Calculated properties

| Crystal | Space group | System | Theory | Result |
|---|---|---|---|---|
| Ti3STe5 | P3m1 | on the lattice of Hf3STe5 | v2-sregTM | mean density of states in a window of roughly ±0.2 eV centred on EF 0.498 states/eV per atom |
| Co4Pt5Ni | P4/mmm | at 1.5 GPa | PBEsol+DMFT | highest long-lived on-site d-electron moment in the paramagnetic (PM) phase 1.407 Bohr magnetons; max. d-shell μ_inst 1.853 Bohr magnetons; quasiparticle mass renormalization 2.938 |
| TaNbSe | Imma, orthorhombic | - | mTASK | mean density of states in a window of roughly ±0.4 eV centred on EF 0.484 states/eV per atom |
| C6N6O3 | P21, monoclinic | - | r²SCAN+D3(BJ) | V/N 12.8 Å3/atom |